Computed values

| formula | symmetry | theory | result |
|---|---|---|---|
| grumiplucite (HgBi2S4) | C2/m | HSE06 hybrid DFT | formation energy per atom -0.34 eV/atom |
| triclinic Al2 As2 Ga3 In1 Sb4 | P1 | DFT (PBEsol) | atomic volume 27.6 Å³ per atom |